Calculated properties

C1 Ga1 V3 (Cmcm, No. 63) by DFT (r2SCAN) → a-axis plasma energy 2.9 eV, plasma energy ħω_p in the b direction 2.2 eV, plasma frequency ωp along c 3.0 eV
LaAu3In4 (P4/mmm) by PBEsol+SOC → plasma frequency 5.0 eV, root-mean-square Fermi velocity 0.72 ×10⁶ m/s, density of states at the Fermi level for both spins 0.43 per eV per atom, λe-ph 0.49, transport electron-phonon coupling constant 0.47, energy below which phonons contribute 50% of the transport coupling constant λtr 7.4 meV
Rh2 Sb1 (Pnma, No. 62) by DFT (r2SCAN) → plasma frequency 2.5 eV, root-mean-square Fermi velocity 0.26 ×10⁶ m/s, density of states at the Fermi level for both spins 0.57 per eV per atom, λe-ph 0.35, transport electron-phonon coupling constant 0.35, energy below which phonons contribute 50% of the transport coupling constant λtr 14 meV
Al2 La1 Zn2 (I4/mmm, No. 139) by DFT (r2SCAN) → a-axis plasma energy 5.2 eV, plasma frequency ωp along c 3.9 eV